Simulation summary

formula, space group, method, atomic volume [Å^3/atom]
Mn3CAs, P-4m2, r²SCAN, 14
Mg1 O6 Pd1 V2, C2/m, r2SCAN+U, 14
Fe5 Ge1 Zr1, Pmn21, r²SCAN, 14
Bi1 Ir1 Se5 Y1, C2/m, r2SCAN+rVV10, 24
CoRu3, P-6m2, r²SCAN, 13
NiSn2O5, Cmcm, r2SCAN+U+rVV10, 13
Ba1 Cr5 Fe3, P-3m1, r²SCAN, 18
Cu2ZnAs2, P1, r2SCAN+rVV10, 18